r²SCAN+rVV10 predicts that HgZnBe2Te4 [P-4m2] has an atomic volume of 27 Å^3/atom.
r2SCAN meta-GGA predicts that Sc3P2S [P-3m1] has an atomic volume of 19 Å^3/atom.
r2SCAN meta-GGA predicts that PdSnSe [Pca21] has a shear modulus G of 45 GPa and an elastic modulus (E) of 116 GPa.
r2SCAN meta-GGA predicts that a (2 1 1)-oriented Ru3Ge4As3 surface [Im-3m] has a surface energy per unit area of 1.1 J/m^2.
HSE06 hybrid DFT gives alpha-BiB3O6 [C2] a magnetization M of 0.0 Bohr magnetons per atom.
Boltzmann equation in PET-MAD, on a structure that the potential relaxed and DFT didn't predicts that CaZn2Ga2As4 [P-3m1] (temperature: 300) has a MLIP-BTE fraction of phonon thermal conductivity arising from intermode tunneling at 300 K of 4.90 %, a MLIP-BTE ratio of four-phonon to total scattering for heat-conducting modes at T = 300 K of 14.2 %, a Λ50 at 300 K (phonon BTE, MLIP) of 14.0 nm, a lattice contribution to the a-axis thermal conductivity at 300 K (MLFF + BTE) of 4.83 W/m-K, a MLIP-BTE κl ∥ b at 300 K of 4.83 W/m-K and a κL along c at 300 K (MLIP-BTE) of 0.61 W/m-K.
r²SCAN+U gives MgCrRhO4 [Imma] a mass density of 5.37 g/cm^3 and a formation energy with respect to competing phases of -5 meV atom⁻¹.
r²SCAN+rVV10 gives Rb2SnTe4 [P21/c] a K0 of 12 GPa.